First-principles data

| Crystal | Space group | System | Functional | Remark | Work function [eV] |
|---|---|---|---|---|---|
| copper | Fm-3m | freestanding 1.99-nm-diameter nanowire oriented along the [110] direction, 69 atoms per unit cell | RPBE on rescaled r²SCAN geometries | this method missed its lab check on elements' work functions | 4.37 |